DFT results

Task: estimate the r²SCAN result for a neutral missing indium atom in In3SeS3 (I-43m).
Answer: total magnetic moment change ΔM upon vacancy formation 0.00 μB

Task: estimate the r2SCAN+U+rVV10 result for LiMnI3 (C2/m).
Answer: interlayer sliding barrier 2.71 meV Å⁻²

Q: What does r²SCAN give for BeAg2SiS4 (I-4)?
A: The E_f is -0.7 eV atom⁻¹.

Q: What does r²SCAN give for the (100) surface of Zn2SnO4 (P4122)?
A: The surface energy σ is 1.2 J/m².

Task: estimate the r²SCAN result for HfNb3Al2C2 (P3m1).
Answer: V/N 15 Å3/atom

Q: What does r²SCAN give for SnCdCu2Te4 (I-4)?
A: The bulk modulus is 48 GPa.

Q: What does r²SCAN give for the (100) surface of ZrNbO4F (Cc)?
A: The surface energy σ is 0.6 J/m².

Q: What does r2SCAN+rVV10 give for nitrogen at an interstitial site in CdHgTe2 (R3m)?
A: The E_bind (single N interstitial) is -3.56 eV, the volume change on inserting one N atom is 16.6 Å^3 and the change in total cell magnetisation on addition of one nitrogen atom is 1.07 μB.